DFT-HSE06 gives CoMg5 (P4/mmm) an incompressibility of 49 GPa. DFT-r2SCAN gives Cs3TeO4F (P-43m) (biaxially strained by +1.5% in the (111) plane) an average volume per atom of 26.7 Å3/atom. DFT-PBEsol predicts that Re2CoGa (F-43m) (on the lattice of Mn2CoGa) has a minimum optical phonon frequency ω_min at the Γ point (imaginary modes negative) of 218.1 cm^-1. SOGGA gives LaBa3O4 (C2/m) a N(E) within ~0.4 eV of EF of 0.220 states/eV per atom. revTPSS predicts that GaAlRu2 (P4/mmm) has an average volume per atom of 13.3 Å3/atom. DFT (LDA) gives InGeS3 (C2/m) a calculated energy gap of 0.58 eV. DFT-HSE06 predicts that SrPbBa2O4 (P4/mmm) has a calculated energy gap of 2.43 eV. AM05 predicts that HfGeSe4 (I4_1/a) (remark: doubtful: it includes the strain energy of another functional's geometry) has an enthalpy of formation of -0.61 eV per atom.